Computed values

## MgSc₇ (P6̄m2), -2.4% biaxial strain in the (0001) plane
LAK results
DOS near E_F (about ±0.2 eV): 1.606 states/eV per atom

## β-H₂CoO₂, -1% biaxial strain in the (0001) plane
r²SCAN results
spin polarization near E_F: -100 %
largest local spin magnetic moment μ_spin: 2.704 Bohr magnetons

## VWN₂ (Imm2), -2% biaxial strain in the (010) plane
PBEsol results
DOS near E_F (about ±0.2 eV): 0.458 states/eV per atom
Fermi velocity averaged over the Fermi surface: 4.518 10⁵ m/s
energy relative to the unstrained structure: 20.09 meV atom⁻¹
mean in-plane stress (negative in compression): -17.78 GPa

## zircon-type BTaO₄
r2SCAN+D3(BJ) results
calculated bandgap: 4.08 eV

## TaTi4C5 (I4/mmm)
PBE results
V/N: 10.4 Å³/atom

## RuCoAl₂ (P4/mmm)
LDA results
DOS near E_F (about ±0.2 eV): 0.572 states/eV per atom
Fermi velocity averaged over the Fermi surface: 3.786 10⁵ m/s

## selenium tetrafluoride (P2₁2₁2₁)
HSE06@PBE results
calculated lowest direct band-gap energy E_dir: 5.683 eV

## RbWP₂F (P4/mmm)
optB86b-vdW results
formation energy per atom: -0.61 eV per atom

## ScAuGe (P6₃mc), +2% biaxial strain in the (11-20) plane
PBEsol results
remark: doubtful: the average over energy may be far from the value at the Fermi level itself, and can even change the other way
DOS near E_F (about ±0.2 eV): 0.317 states/eV per atom

## NdCoB₂ (Pmn2₁)
PBE results
formation energy per atom: -0.27 eV per atom

## Ti4IrCu3 (P4/mmm)
RPBE results
lowest optical phonon frequency at Γ (imaginary shown as negative): -47.04 1/cm

## CsCl-type AuLi, on the lattice of AuZn
BLYP results
DOS near E_F (about ±0.2 eV): 0.215 states/eV per atom
Fermi velocity averaged over the Fermi surface: 10.97 10⁵ m/s
G_VRH: 9.47 GPa
Hill-averaged Young's modulus: 25.86 GPa
elastic modulus C11: 35.03 GPa
elastic modulus C12: 30.39 GPa

## rock salt gadolinium arsenide
r2SCAN+D3(BJ) results
DOS near E_F (about ±0.2 eV): 0.062 states/eV per atom
spin polarization near E_F: 71.87 %
largest local spin magnetic moment μ_spin: 6.787 Bohr magnetons

## PtNiGeSi (P2₁/m)
r²SCAN results
remark: doubtful: it includes the strain energy of another functional's geometry
formation energy per atom: -0.48 eV per atom

## ordered WSe₁.₅Te₀.₅ (P6̄m2), P3m1 order with 15% unlike pairs
PET-MAD-S 1.6+D3(BJ) (machine-learned potential) results
formation energy per atom: -0.47 eV per atom

## rhombohedral perovskite lanthanum gallate, started as R-3c
r²SCAN results
remark: doubtful: it includes the strain energy of another functional's geometry
formation energy per atom: -3.01 eV per atom